Simulation summary

We ran r2SCAN+rVV10 on a C atom (in C9H22N3, which has no bond to the surface; bonded to 3 N) of reacted N,N'-diisopropyl-N'',N''-dimethylguanidine (turned into C9H22N3 (with H from the slab, with no bond to the surface)) on SiO₂(101) (α-cristobalite, single SiOH: 4.9 nm⁻²) (coverage 0.61 × 10¹⁴ cm⁻²) (remark: other products may be lower) and found that its minimum C–N bond length is 1.33 Å, its length of the longest carbon–nitrogen bond is 1.35 Å and its height above the topmost non-hydrogen atom of the adsorbate-free surface is 2.0 Å.